First-principles data

Within r2SCAN, Ba2SrC6F5 (No. 187) (anion: C) is found to have an energy of hydrolysis to CH4 of -2.17 eV per H₂O.